Calculated properties

* AuCuZn<sub>2</sub> (Pmmn), -2.4% biaxial strain in the (001) plane, other dimensions held: r2SCAN average DOS within approximately ±0.2 eV of the Fermi level 0.271 states/eV per atom
* ZnAs<sub>2</sub>Te (R3m): r²SCAN+D3(BJ) (remark: without LO-TO splitting) highest optical phonon frequency at Γ 262 cm⁻¹
* ZrSn<sub>2</sub>PtSe<sub>8</sub> (P2/m), at 3 GPa: HSE06+D3 cell length a 5.856 angstrom, b lattice parameter 7.350 angstrom, cell parameter along the c axis 6.503 angstrom, density ρ 6.855 g/cm^3, mean nearest-neighbor separation 2.572 angstrom, shortest Se–neighbor distance in the first coordination shell 2.482 angstrom
* ZrNb<sub>3</sub>Co (R3m): WC average DOS within approximately ±0.2 eV of the Fermi level 1.003 states/eV per atom